| compound | functional | remark | index of refraction (n) for 1550 nm light |
|---|---|---|---|
| melt-quenched amorphous Te-Ge-S-Sb (25 at.% Ge, 17 at.% S and 5 at.% Sb, balance Te) | r²SCAN with HSE06's shift | a learned potential made the glass | 3.659 |
| melt-quenched amorphous Se-Ga-Ge-Sb (24 at.% Ga, 5 at.% Ge and 5 at.% Sb, balance Se) | r²SCAN with HSE06's shift | a learned potential made the glass | 2.682 |
| melt-quenched amorphous Se-Te-Sb-Ge (28 at.% Te, 19 at.% Sb and 12 at.% Ge, balance Se) | r²SCAN with HSE06's shift | a learned potential made the glass | 3.339 |
| amorphous Ge25Sb18Se57 | r²SCAN with HSE06's shift | a learned potential made the glass | 3.103 |